Computed values

According to DFT-PBE, Pd4S (P-421c) has a DOS within ~0.4 eV of E$_{F}$ of 0.578 states/eV per atom.
At the DFT (LDA) level, GaAlNP (R3m) shows a lowest q = 0 optical phonon frequency ν$_{opt}$ (minus sign if imaginary) of 119.4 cm-1.